[La(C3H2O4)(H2O)8]⁺ cation in water, capped square antiprismatic, singlet, ligand bound by 1 carboxyl O; ligand, in any protonation state: malonate / B3LYP-D4/C-PCM with no outer waters / O-H bond length of the most positive H 0.970 Å / zero-point energy 645.5 kJ/mol / coordination number of La 9
[In(C3H3O4)(H2O)5]²⁺ in aqueous solution, octahedral, singlet, ligand bound by 1 carboxyl O, protonated at carboxyl O; ligand, in any protonation state: malonate / B3LYP-D4/C-PCM with no outer waters / O-H bond length of the most positive H 0.974 Å / zero-point energy 501.2 kJ/mol / coordination number of In 6
[NiBr(H2O)5]⁺ cation in water, octahedral structure, 2S + 1 = 3 / B3LYP-D4/C-PCM with no outer waters / O-H bond length of the most positive H 0.972 Å / zero-point energy 326.0 kJ/mol / coordination number of Ni 6
[ZnF(OH)(H2O)3] dissolved in water, trigonal bipyramidal, S = 0 / B3LYP-D4/C-PCM with no outer waters / O-H bond length of the most positive H 0.971 Å / zero-point energy 224.8 kJ/mol / coordination number of Zn 5